DFT results

[r2SCAN] Hf6Zn5CoN2 (Ima2, orthorhombic), middle one of the dopant pairs: shortest distance between the two Co atoms = 4.277 Å